Simulation summary

Crystal; Space group; System; experimental value; Functional; Remark; Result
Cd6S4SeTe; Cm; -; -; PET-OMat-S (machine-learned potential); -; formation energy -0.59 eV/atom
Fe7Mn3; P3m1; +6.75% shear strain between [0001] and [11-20]; -; DFT (PBEsol); -; "density of states within about 0.2 eV of the Fermi level 1.261 states/eV per atom; energy relative to the unstrained cell 24.77 meV/atom; shear stress 11.48 GPa"
Cl1 Rb1; R3m, no. 160; -; Cl1 Rb1 (rock salt, Fm-3m): band gap = 8.5 eV (mostly low-temperature values); DFT (LDA); -; calculated band gap 4.31 eV
Mo3 Ni1 Ru2; P-6m2, no. 187; -; -; vdW-DF-C09; doubtful: it includes the strain energy of another functional's geometry; formation energy 0.09 eV/atom
CaAu2Al; P63/mmc; on the lattice of CaCu2Al; -; DFT (LDA); -; density of states within about 0.2 eV of the Fermi level 0.414 states/eV per atom
Br2 Cu1 Fe1 I2; C2, no. 5; -; -; DFT (PBEsol); -; mean electron effective mass 3.26 m_e
C2 N5 Ti6 Zr1; Cm, no. 8; -; -; GFN1-xTB (tight binding); -; volume 9.5 Å³/atom
Ag1 As3 Pt4 Sr2; P-4m2, no. 115; -; -; DFT (PBEsol); -; formation energy -0.66 eV/atom